{"formula": "P-3m1 La2O3(0001) covered by Im-3m W(111)", "xc": "r2SCAN+rVV10", "minimum atom–atom distance between film and substrate [angstrom]": 1.96, "potential step due to the interface dipole [eV]": 1.40}
{"formula": "junction between In0.875Al0.125As and In0.1875Al0.8125As0.5Sb0.5, (001) orientation, at the in-plane lattice constant of InP", "xc": "HSE06 + SOC", "conduction band step from In0.875Al0.125As to In0.1875Al0.8125As0.5Sb0.5 [eV]": 0.972, "valence band step from In0.1875Al0.8125As0.5Sb0.5 to In0.875Al0.125As [eV]": -0.071, "calculated E_g(In0.875Al0.125As) [eV]": 0.600, "calculated E_g(In0.1875Al0.8125As0.5Sb0.5) [eV]": 1.501}
{"formula": "Fm-3m Co2MnSi(111) covered by Fm-3m CoSi2(111)", "xc": "r2SCAN+rVV10", "work of separation (WoS) [J/m2]": 6.08, "minimum atom–atom distance between film and substrate [angstrom]": 2.31, "contact potential difference Φ(CoSi2) − Φ(Co2MnSi) [eV]": 1.18}
{"formula": "I4/mcm Nb5Ge3(211) covered by P-3m1 SiTe2(10-10)", "xc": "r2SCAN+rVV10", "work of separation (WoS) [J/m2]": 2.62, "minimum atom–atom distance between film and substrate [angstrom]": 2.61, "contact potential difference Φ(SiTe2) − Φ(Nb5Ge3) [eV]": 0.33}